Calculated properties

PBEsol+DMFT predicts that TaW4MoN6 (P-6m2) has a largest lasting moment of a d shell in the paramagnet of 0.112 μB, a largest instantaneous moment of a d shell of 1.732 μB and a mass enhancement of the quasiparticles of 1.034. PBEsol+DMFT predicts that Ta3NbW2Cu2 (Pmm2) has a largest lasting moment of a d shell in the paramagnet of 0.127 μB, a largest instantaneous moment of a d shell of 1.742 μB and a mass enhancement of the quasiparticles of 1.022. PBEsol+DMFT predicts that RhZn2Ga (P2_1/m) has a largest lasting moment of a d shell in the paramagnet of 0.059 μB, a largest instantaneous moment of a d shell of 1.092 μB and a mass enhancement of the quasiparticles of 1.058. PBEsol+DMFT predicts that Pt4PdCo7 (P-1) has a largest lasting moment of a d shell in the paramagnet of 1.205 μB, a largest instantaneous moment of a d shell of 1.767 μB and a mass enhancement of the quasiparticles of 2.819. PBEsol+DMFT predicts that Ba2RuPbS6 (P4/mmm) (under 3 GPa pressure) has a largest lasting moment of a d shell in the paramagnet of 1.709 μB and a largest instantaneous moment of a d shell of 2.163 μB. PBEsol+DMFT predicts that Zr3Pd2PtIn3 (P-62m) has a largest lasting moment of a d shell in the paramagnet of 0.024 μB, a largest instantaneous moment of a d shell of 0.802 μB and a mass enhancement of the quasiparticles of 1.006. PBEsol+DMFT predicts that ZrNiGe (Pnma) (uniaxially strained by +2% along [100]) has a largest lasting moment of a d shell in the paramagnet of 0.049 μB, a largest instantaneous moment of a d shell of 1.014 μB and a mass enhancement of the quasiparticles of 1.168. PBEsol+DMFT gives Pd2Co3In3 (P-62m) a largest lasting moment of a d shell in the paramagnet of 1.339 μB, a largest instantaneous moment of a d shell of 1.749 μB and a mass enhancement of the quasiparticles of 4.780.